Computed values

We ran PBEsol ΔSCF on r2SCAN+rVV10 geometries on a surface O atom (bonded to 2 Hf, and to Hf of the adsorbate; 2.2 Å below the adsorbate-free surface's top heavy atom) beside the adsorbed product of the step O-H* + O-Hf(NMe2)3* → (O)2Hf(NMe2)2* + HNMe2 (earlier: Hf(NMe2)4 binds at O-H and loses NMe2 as HNMe2) on a-HfO2 with OH coverage of 6.7 nm⁻² (areal coverage of 0.84 per square nanometer) (remark: its lab check passed, but had no case like this; one small patch, and a learned potential made the glass; the product may have lower forms) and found that its BE(O 1s) relative to E_vac of the surface prior to adsorption (single-line experimental calibration) is 534.38 eV and its O 1s core-level shift with respect to the substrate line is -0.13 eV.

We ran DD-r2SCAN on Ir on Ga's site in β-Ga2O3 [C2/m] (on the Ga site with 6 O neighbours at a mean 2.00 Å, net spin 2 μB at charge +2 and 1 μB at charge +1) (remark: such values missed their lab check) and found that its Franck–Condon energy EFC in final charge state +2, from the ground-state geometry of initial charge state +1 is 0.81 eV, its Huang-Rhys parameter for charge state +2, from the relaxed geometry of charge state +1 is 15, its effective phonon frequency ħΩ for charge state +2 in the +2/+1 configuration coordinate diagram is 47 meV, its Franck–Condon energy EFC in final charge state +1, from the ground-state geometry of initial charge state +2 is 0.83 eV, its Huang-Rhys parameter for charge state +1, from the relaxed geometry of charge state +2 is 15 and its effective phonon frequency ħΩ for charge state +1 in the +2/+1 configuration coordinate diagram is 48 meV.

When H2O* → OH* + H* on Mo(321) precovered with 3.0 (CH3)3CN/nm² (cell cross-section 1.67 nm^2) is calculated with RPBE//rev-vdW-DF2 (remark: the layer has a lower arrangement that the search missed; counts from the reactant's rearranged layer; the top may be too high, as its layer is in a higher form than the reactant's; the search may have missed a lower arrangement of the layer; the clean surface's cell may differ in width), the TS energy shift, covered minus clean surface, gas-referenced is 0.51 eV.

We ran r2SCAN+rVV10 on a shorted capacitor of polar (Pca21) Hf0.5Zr0.5O2 (111) between Pt(111) electrodes (6 cation planes thick, ordered alloy, fcc Pt strained to fit the film, abrupt single-domain model, polarization counted from cubic fluorite, with 1 O added for each outermost cation at its top interface, polarized toward the top interface, at the interface that the polarization points toward) (remark: not checked against measurements; an electrode reconstructed) and found that its d_int (last cation plane of the film to first plane of the electrode) is 3.48 Å, its buckling of the first electrode layer is 1.22 Å, its Bader charge per unit area of the electrode half nearer the interface is 5.66 e/nm², its average net Bader charge of the outermost O in the film is -1.08 e and its signed distance from the film's outermost cation plane to its outermost oxygen atom (outward positive) is 2.34 Å.